DFT results

r²SCAN+SOC run on La2Pt3AgSn4 (space group P-4m2), Bi_Sn (site 2 of 3), substituted fraction x = 1/16 finished: energy of substitution = 1.06 eV
r2SCAN run on In2GaAs2Sb (space group P-3m1), (10-10) surface, 3.4 Å film finished: surface formation energy = 0.65 J m-2